Calculated properties

Q: What does LAK give for Ba4MgIn [P4/mmm, tetragonal] (remark: doubtful: it includes the strain energy of another functional's geometry)?
A: The E_form is -0.22 eV per atom.